Simulation summary

* perovskite SrTiO3 with 2 Sr replaced by Ca and 2 Ti by Hf in a supercell of 8 formula units, single SQS, relaxed to zero stress: HSE06 on r2SCAN+rVV10 geometries (remark: not checked against measurements; the perovskite cell's tilts and polarity may come from its cation order) ΔE vs. 0.75 SrTiO3 (perovskite) + 0.25 CaHfO3 (perovskite) 98.5 meV per formula unit